r2SCAN+D3(BJ) predicts that C5H4P2O3Se2 (space group P-1) has a volume of 14.7 Å³/atom.